amorphous SiO$_{2}$ surface bearing 4.1 OH groups per nm², reaction OH* + aniline → NHPh* + H2O (surface group's replacement), 1.45 nm² surface cell by HSE06-D3(BJ)//r2SCAN+rVV10 (remark: not checked against measurements; a higher saddle may lie on the way; one patch of a glass that a learned potential made) → E$_{a}$ (relative to the adsorbed state) 1.67 eV, ΔE$_{TS}$ with reactants at infinite separation as reference 0.51 eV, reverse activation energy from the adsorbed products 0.73 eV, E$_{a}$,overall incl. desorption (largest energy increase from any state to a later one) 1.67 eV
bare (100)-oriented Si surface reconstructed into a p(2×2) pattern of tilted dimers, reaction SiH3Cl → SiH3* + Cl*, 1.18 nm² supercell by rev-vdW-DF2//r2SCAN+rVV10 (remark: r2SCAN+rVV10 missed its lab check on barriers; a lower path may exist) → activation energy E$_{a}$ referenced to the adsorbed state 0.21 eV, ΔE‡ relative to the separated reactants -0.27 eV